Simulation summary

With r²SCAN+DMFT at 600 K with a fixed double counting, paramagnetic, we obtain for FeRu in P-6m2 (double counting: fixed, bands: r2scan, kelvin: 600) a DMFT bandgap Eg in the PM phase of 0.0 eV, a maximum persistent local magnetic moment along one axis in the paramagnetic state (DMFT) of 0.70 Bohr magnetons and a highest DMFT-calculated instantaneous local moment along the quantization axis of 2.05 Bohr magnetons.
Calculations on SrSiAs₂ in I4̄2d with HSE06 yield a calculated bandgap of 1.40 eV.
Calculations on CuBi in P2₁/c with optB86b-vdW yield a calculated density of 9.90 g/cm3, an E_hull (compound itself excluded from the hull) of 78 meV/atom and a total density of states (TDOS) at EF of 0.24 per eV per atom.
With r²SCAN+rVV10, we obtain for MgCdS2 in Cmmm a formation enthalpy of -1.17 eV/atom.
Calculations on LaSmTh₂O₆ in R3̄m with r²SCAN0 yield a formation enthalpy of -3.79 eV/atom.
Calculations on ZnNi₂GeO₅ in P2₁/m with r²SCAN+U yield a formation enthalpy of -1.59 eV/atom.
Calculations on Pd8Si in Cmmm with r2SCAN yield a formation enthalpy of -0.27 eV/atom.
Calculations on V₄Ni₅ in I4/mmm with r2SCAN yield a calculated density of 7.91 g/cm3, an E_hull (compound itself excluded from the hull) of 85 meV/atom, an E_coh per atom of 4.79 eV/atom and a total density of states (TDOS) at EF of 0.98 per eV per atom.
Calculations on V4MnIr in P3m1 with r2SCAN yield a formation enthalpy of -0.35 eV/atom.
With r2SCAN, we obtain for Pt₄Au₅P in P4̄2m a calculated bandgap of 0.00 eV.
With r2SCAN, we obtain for Sc₂Ir₅Si₂B in P4/mbm a calculated density of 12.95 g/cm3, an E_coh per atom of 6.59 eV/atom and a total density of states (TDOS) at EF of 0.207 per eV per atom.
Calculations on LiLaTc₂O₆ in R3 with r2SCAN yield a magnetization M of 0.00 μ_B/atom.
Calculations on Mo₅P₃ in Pmmn with r²SCAN+rVV10 yield a magnetization M of 0.00 μ_B/atom.
With r2SCAN, we obtain for the (111) facet of Ag₃BiFe₄O₁₂ in Im3̄ (remark: may be polar) a surface formation energy of 1.06 J/m^2.
Calculations on TiMnH in R3 with r2SCAN yield an atomic volume of 11.0 A^3/atom.
Calculations on Zr₂₁S₈ in I4/m with r2SCAN yield a formation enthalpy of -0.95 eV/atom.